DFT results

compound	space group	theory	shear modulus [GPa]	Young's modulus E [GPa]
Ni$_{2}$GaBi	P4/nmm	r2SCAN	27	69
Sr$_{4}$GeTe$_{2}$	I$\bar{4}$2d	r²SCAN+rVV10	21	53
InVO$_{2}$F$_{4}$	P$\bar{1}$	r²SCAN+rVV10	38	84
Cs$_{2}$CuTaSe$_{4}$	P1	r²SCAN+rVV10	8	21
Sc$_{5}$Te$_{4}$Se$_{4}$	R3m	r²SCAN+rVV10	25	63
ScHfAsP	R3m	r²SCAN+rVV10	78	192
B$_{6}$AsP$_{5}$	C222	r2SCAN	167	374
PrPtSb	P$\bar{6}$m2	r2SCAN	32	86
Y$_{4}$Sc$_{3}$S$_{8}$	C2/m	r2SCAN	56	138
Ca8Au3Si12	P2	r2SCAN	41	103
CsBa$_{3}$O(N$_{3}$)$_{2}$F$_{3}$	C2/m	r²SCAN+rVV10	14	38
LaCoGa	C2/m	r2SCAN	32	82